Calculated properties

Crystal & Space group & Case & Functional & Softest optical mode frequency at q = 0 (negative if unstable) [cm⁻¹] \\
\hline
copper(II) selenide (CuSe) & P4/nmm & uniaxial strain ∥ [100]: -2.25%, transverse dimensions constant & PBE+D3(BJ) & 115.5 \\
CuPt-ordered GaAlAs2 & R3m & - & GFN1-xTB (tight binding) & 44.17 \\